Computed values

Sc substituting for Al paired with an N vacancy at the 180° domain wall on (21-30) in wurtzite AlN, an IDB* with a kink every 2½ cells, whose step moves those kinks, charge +1, defect at (0.333, 0.667, 0) and (-0.333, 0.333, 0) of the non-polar parent's cell, one defect per 123 Å² of wall / PBEsol on r2SCAN+rVV10 geometries (remark: not checked against measurements; uncorrected for its images' field, which can attract the wall) / highest overall climb for the wall to pass the defect (easier direction): 1.748 eV / highest overall climb for the wall to pass the defect (harder direction): 1.786 eV
bare Ru(0001) surface, C atom (bonded to 2 H, N and C) of intact adsorbed (3-aminopropyl)triethoxysilane, coverage 0.63 per nm² / r2SCAN ΔSCF on r2SCAN+rVV10 geometries (remark: its lab check passed, but had no case like this) / core-level C 1s binding energy (from the Fermi level, calibrated to one measured line): 286.26 eV
layered hexagonal (held flat) ZnO with Be on 8.33% of the cation sites, clamped to the wurtzite phase's (0001) plane at -3% biaxial strain, one quasi-random Zn44Be4O48 cell / DFT (PBEsol) (remark: the same calculation in HSE06 missed its lab check) / calculated band gap (counting any defect levels): 1.0 eV
otherwise bare GaSb(110), reaction H* + H* → H2(g) (recombinative desorption) at two bonded surface atoms (Ga-H and Sb-H), 1.58 nm² cell / ωB97M-V//r2SCAN+rVV10 (remark: r2SCAN+rVV10 missed its lab check on barriers) / activation barrier: 1.41 eV / reverse barrier (from the adsorbed products): 1.45 eV
bare monoclinic ZrO2(-111), ordered monolayer of the thiol C6HF5S (R-SH → RS* + H*, R = pentafluorophenyl, H* on a surface anion), 3.38 molecules per nm², 3 per cell / rev-vdW-DF2 / mean number of bonds to the surface: 2.33 per molecule / mean bond length from the molecule's S to the surface's Zr: 2.92 Å / mean bond length from the molecule's F to the surface's Zr: 2.56 Å
HfSi₂ (hafnium disilicide) [Cmcm], freestanding (001) thin film (t = 1.09 nm), 6 atomic layers / RPBE on rescaled r2SCAN geometries / density of states at the Fermi level: 0.235 states/(eV atom)
2H-molybdenum diselenide [P6₃/mmc], Fe interstitial (Feᵢ) / r2SCAN+rVV10 / distance from the Fe atom to its nearest neighbour, Se (charge +2): 2.53 Å / distance from the Fe atom to its nearest neighbour, Se (charge +1): 2.27 Å / distance from the Fe atom to its nearest neighbour, Se (charge 0): 2.23 Å / distance from the Fe atom to its nearest neighbour, Se (charge -1): 2.22 Å
aqueous-phase Si–O bond cleavage by H2O in a Si(CH₃)₂(OH)-OH cluster model of low-k organosilicate glass, 3 further explicit waters, in pure water, associative path / PBE0-D3(BJ)/SMD//B3LYP-D4 (remark: this method missed its lab check; in ωB97M-V/SMD it lies below a neighboring minimum, so is no barrier from that side) / Gibbs energy of the second transition state relative to the separated reactants (H transfer, 25 °C): 118.7 kJ/mol / Gibbs energy of the third transition state relative to the separated reactants (H transfer, 25 °C): 121.6 kJ/mol
Br-covered Si(111) at 15.6 Br atoms/nm², starting from the clean (2×2) reconstruction with adatoms and rest atoms, reaction 1/2 Br2(g) → Br(surface), 1.53 nm² cell / rev-vdW-DF2//r2SCAN+rVV10 (remark: r2SCAN+rVV10 missed its lab check on metals; a rebuilt layer, which a real surface needn't reach) / mean reaction energy (from zero up to this coverage): -1.44 eV / mean reaction energy (from 11.7 per nm² up to this coverage): -0.84 eV
Mo (molybdenum) [Im-3m], substitutional-interstitial Ni-O pair (Ni on the Mo site), 108-site supercell / r2SCAN meta-GGA / Ni-O distance (in the most stable configuration found): 1.95 Å
Ti(CH₃)Cl₃* + H* ⟶ Ti(CH₃)Cl₂* + HCl* over the Si-terminated C54-phase TiSi₂(111) slab precovered with 17.6 H atoms per nm², 1.36 nm² cell / RPBE//rev-vdW-DF2 (remark: the layer has a lower arrangement that the search missed; the barrier may be far too high, as the path may not begin at the reactant's lowest pose; the surface itself rearranges; the layer rearranges into a higher form than its reference, and a lower one may exist; the search may have missed a lower arrangement of the layer; may include a further rebuilding of the surface) / energy of the transition state less that on the clean surface, both relative to the gas: 2.45 eV
Mg_Al at the Σ3 (111)[1-10] STGB in CsCl-type RuAl, one solute atom per 0.62 nm² / RPBE (remark: not checked against measurements; the fracture surfaces are metastable) / Rice-Wang change in the work of separation per solute atom (negative if embrittling) (solute at its most stable site on either fracture surface): -0.41 eV
amorphous 10:1:1 indium-gallium-zinc oxide, In atom (bonded to 5 O at 2.03 to 2.26 Å), defect-free, quenched sample 5 / r2SCAN with semicore states (remark: such values missed their lab check, which had only other elements; a learned potential made the glass) / quadrupole coupling C_Q of ¹¹⁵In: 270 MHz
H-covered In0.5Ga0.5P(001)-2×2, reaction SiH4(g) + H* → SiH3* + H2(g) (exchange with a surface group; the molecule's H atom bonds to the surface group's H atom, and the rest of the molecule stays on the surface) at a surface P atom, one H on each dimer, 1.28 nm² cell / rev-vdW-DF2//r2SCAN+rVV10 (remark: not checked against measurements; one random arrangement of the alloy) / reaction energy (from the separated reactants to the separated products): -0.20 eV / reaction energy (from the separated reactants to the separated products, at the best site found): -0.35 eV / reaction energy (from the separated reactants to the adsorbed products, before desorption): -0.24 eV / desorption energy of the gaseous product: 0.04 eV
Si₃N₄/GaN (polar faces), N atom (bonded to 2 Si at 1.73 to 1.76 Å and 1 Ga at 1.98 Å; 0.0 Å from the defect's centre; 1.3 Å into the amorphous Si3N4 from the interface at the Ga face (0001) of GaN) at an N dangling bond (backed by two Si and one Ga) (charge +1; 1.3 Å into the amorphous Si3N4 from the interface at the Ga face (0001) of GaN) in a stack / HSE06 ΔSCF (remark: atoms' shifts narrowly missed their lab check; one small model of the interface; includes a wider rearrangement of the stack; includes this model's interface dipole) / core-level N 1s binding-energy shift (relative to the mean line inside the GaN without the defect): 0.40 eV
α-quartz SiO2 [P3221], Mg on Si's site next to P on Si's site, in its lowest form at each charge / DD-r2SCAN (remark: not checked against measurements) / relaxation volume (charge -1, Fermi level at the valence band top): 9.4 Å³ / relaxation volume (charge -1, Fermi level at the conduction band bottom): -11.3 Å³ / slope of the formation energy with tensile biaxial strain in the (001) plane (charge -1, Fermi level at the valence band top): -53 meV/% / slope of the formation energy with tensile strain under uniaxial stress along [100] (charge -1, Fermi level at the valence band top, minimum over orientations): -55 meV/% / slope of the formation energy with tensile strain under uniaxial stress along [100] (charge -1, Fermi level at the valence band top, maximum over orientations): 26 meV/%
HfF₄ (100), reaction Hf(OH)2* + F* + H2O(g) → Hf(OH)3* + HF(g) at a top Hf atom (originally bonded to 6 F), 1.52 nm² cell / HSE06-D3(BJ)//r2SCAN+rVV10 (remark: not checked against measurements) / reaction energy of the ligand's uptake: 0.31 eV
gaseous CH2CHO, name: vinoxy radical / binary-encounter-Bethe (BEB) theory on G0W0 levels//ωB97X-D3(BJ) (remark: not checked against measurements) / electron energy at the peak of the ionization cross section: 84 eV
alpha-alumina, La-Ge pair (LaAl–GeAl), charge +2, spin 1/2, about C1 symmetry, nucleus: Al with 6 O at 1.78 to 2.03 Å, 1.99 Å from the atom with the most spin / HSE06 hybrid DFT (remark: the isotropic part lacks core polarization) / principal ²⁷Al hyperfine value (smallest in size): -11.7 MHz / principal ²⁷Al hyperfine value (middle in size): -13.2 MHz / principal ²⁷Al hyperfine value (largest in size): -14.1 MHz
WC (tungsten carbide) [P-6m2], WC-type structure, in uniaxial strain normal to (11-20), lateral lattice held / DFT (PBEsol) / true tensile stress (at 1.2% tensile strain): 8.42 GPa / true tensile stress (at 3% tensile strain): 19.8 GPa / true tensile stress (at 6% tensile strain): 35.7 GPa / true tensile stress (at 9% tensile strain): 48.5 GPa / true tensile stress (at 12% tensile strain): 58.5 GPa / true tensile stress (at 15% tensile strain): 66.1 GPa
gas-phase dissociative ionization e⁻ + Hf(NH2)3(NMe2) → Hf(NH2)3 + NMe2⁺ (rearranged) + 2 e⁻ / CCSD(T)//ωB97X-D3(BJ) (remark: not checked against measurements) / thermochemical threshold energy at 0 K: 9.82 eV
NH₃-assisted Si(NH₂)(OH)₂-NH₂ + H2O reaction (aqueous Si–N cleavage, silicon nitride cluster model), 3 further explicit waters, etchant at 1 mol/L, associative path / DLPNO-CCSD(T)/CBS//B3LYP-D4 plus ωB97M-V/SMD solvation (remark: this method missed its lab check; the change with temperature is unreliable; ωB97M-V's Si-N barriers are far below those from measured etch rates) / log10 of the Eyring rate per bond in s⁻¹ (80 °C, 1 mol/L of etchant): 2.8
HfZrO₄ (HZO) [Pc], Y-La pair (YHf–LaZr), polar orthorhombic phase, Hf and Zr in alternate (001) planes, charge 0, atom: Zr with 8 O at 2.00 to 2.51 Å, 3.5 Å from the defect / PBEsol ΔSCF on r2SCAN geometries (remark: such values missed their lab check, which had only other elements) / core-level Zr 3d binding-energy shift (relative to the perfect crystal): 0.01 eV
hydroxylated m-HfO₂(-111) with terminal and bridging OH coverages of 2.3 and 2.3 nm⁻², C atom (bonded to O and Co, and to O of the surface) of intact adsorbed Co(CO)3(NO), coverage 0.76 per nm² / r2SCAN ΔSCF on r2SCAN+rVV10 geometries (remark: its lab check passed, but had no case like this; a bond of the surface opens; less sure, as electrons probably drifted into a level that the hole pulls down) / core-level C 1s binding energy (from the vacuum level of the adsorbate-free surface, calibrated to one measured line): 292.41 eV
InP (F-43m) with Sn replacing 3.12% of the P atoms (6.1×10²⁰ cm⁻³), periodic array of neutral dopants, at the undoped r2SCAN+rVV10 lattice, no spin-orbit coupling / TASK on r2SCAN geometries (remark: not checked against measurements; its carriers are neither clearly free nor bound; the valence band edge is ill-defined) / shift on doping of the lowest level into which the valence band edge splits (minority spin): -0.341 eV / spectral weight of the lowest level into which the valence band edge splits (minority spin): 39 % / shift on doping of the second-lowest level into which the valence band edge splits (minority spin): 0.382 eV / spectral weight of the second-lowest level into which the valence band edge splits (minority spin): 59 %
amorphous Ga-Zn-O with Ga:Zn = 2:1, Zn atom (with a share of the trapped electrons; neighbours O at 1.99 and 2.04 Å; nearest metal Zn at 2.38 Å; 2.75 Å from the defect) at interstitial H (charge -1; as a hydroxyl; nearest metals Ga at 2.4 Å, Zn at 2.6 Å, Zn at 2.7 Å, Zn at 3.1 Å and Ga at 3.2 Å) / LAK ΔSCF on r2SCAN geometries (remark: not checked against measurements; a learned potential made the glass; metals trap two of the electrons; without the cell's charged background, about 0.2 eV higher per unit of positive charge) / core-level Zn 2p binding-energy shift (relative to its element's mean in the defect-free film): 0.05 eV
the gas-phase abstraction Rh(C2H4)2(acac) + Cl → Rh(CH3C(O)CHC(CH2)O)(C2H4)2 + HCl, acac: acetylacetonate / ωB97X-D3(BJ) / reaction entropy at 298 K and 1 bar: 23.9 J/(mol K) / zero-point contribution to the reaction enthalpy: -16.9 kJ/mol
a single Ge adatom on Al(111) / transition-state theory on RPBE (remark: the same calculation in r2SCAN+rVV10 missed its lab check on barriers; the prefactor is assumed, and may be tenfold off; only a scale, as the barrier is under 3 kT) / rate per path of hopping in the easiest direction (25 °C): 8.9e+11 s⁻¹ / rate per path of hopping in the easiest direction (100 °C): 1.6e+12 s⁻¹ / rate per path of hopping in the easiest direction (250 °C): 3.6e+12 s⁻¹ / rate per path of hopping in the easiest direction (400 °C): 5.9e+12 s⁻¹
bare Si₀.₅Ge₀.₅(100) slab with surface dimers buckled in a p(2 × 2) pattern, surface Si atom (bonded to 3 Ge, and to N of the adsorbate; 0.4 Å below the adsorbate-free surface's top heavy atom) beside reacted Sn(NMe2)4 (split into C6H18N3Sn (on Ge and Si) and C2H6N (on Si)), coverage 0.82 per nm² / r2SCAN ΔSCF on r2SCAN+rVV10 geometries (remark: its lab check passed, but had no case like this; one random arrangement of the alloy; other products may be lower) / core-level Si 2p3/2 binding energy (from the vacuum level of the adsorbate-free surface, calibrated to one measured line): 104.72 eV / core-level Si 2p3/2 binding-energy shift (relative to the substrate's own line): 0.51 eV / initial-state part of the Si 2p3/2 shift (relative to the substrate's own line): 0.28 eV / final-state (screening) part of the Si 2p3/2 shift (relative to the substrate's own line): 0.23 eV
SiO2 on the polar faces of 4H-SiC, Si atom (bonded to 4 C at 1.84 to 1.92 Å; bonded to the added C; 5.7 Å into the 4H-SiC from the interface at the Si face (0001) of 4H-SiC) at interstitial C (charge +2; 6.8 Å into the 4H-SiC from the interface at the Si face (0001) of 4H-SiC) in a stack / PBEsol ΔSCF on HSE06 geometries (remark: atoms' shifts narrowly missed their lab check; one small model of the interface; the frozen core made Si's shifts 12% too large in test molecules) / core-level Si 2p binding-energy shift (relative to the same atom without the defect): 1.18 eV / initial-state part of the Si 2p shift (relative to the same atom without the defect): 1.29 eV / final-state (screening) part of the Si 2p shift (relative to the same atom without the defect): -0.11 eV
amorphous Ga-Zn-O with Ga:Zn = 1:1, O atom (bonded to 2 Ga and 1 Zn; 2.63 Å from the defect) at an O vacancy holding two H (charge 0; as two H on metals; the missing O was bonded to 2 Ga and 1 Zn; nearest metals Ga at 1.8 Å, Zn at 2.0 Å, Zn at 3.0 Å, Zn at 3.1 Å and Ga at 3.2 Å) / r2SCAN meta-GGA (remark: not checked against measurements; a learned potential made the glass; includes a lasting rearrangement of the glass; with the core hole its sign may differ) / initial-state O 1s binding-energy shift (relative to its element's mean in the defect-free film): -0.17 eV / initial-state O 1s binding-energy shift (relative to the same atom without the defect): -0.18 eV
CH₃CCH adsorbed on Al/Cu-terminated η2-CuAl (001) (b < c < a axis convention) / rev-vdW-DF2 (remark: this method missed its lab check on binding energies) / harmonic free energy of adsorption at 10 Pa (200 °C): -0.67 eV / harmonic free energy of adsorption at 10 Pa (300 °C): -0.41 eV / harmonic free energy of adsorption at 10 Pa (400 °C): -0.15 eV